Q: What does r2SCAN give for a Si vacancy with added H near the interface of SiO2 on Si0.75Ge0.25(001) strained to Si (distance from interface 1 into the Si₀.₇₅Ge₀.₂₅: 3.5 Å) (remark: one site in one model; a nearby site is lower; the defect moves or rebonds away from this site; the same calculation in HSE06 missed its lab check)?
A: The thermodynamic charge transition level ε(0/-1) referenced to the Si₀.₇₅Ge₀.₂₅ valence band maximum is 0.17 eV.